r²SCAN predicts that Cu substituting for Al at the Σ3 (112)[1-10] symmetric tilt grain boundary in RuAl with the CsCl structure (solute on the Al site 1.4 Å away from the interface plane, boundary area of 0.87 nm² per solute atom) (remark: not checked against measurements; a lower, rearranged form isn't counted; the host has moments that may be an artifact) has an E_seg relative to a substitutional site in bulk RuAl (negative if bound) of -0.35 eV.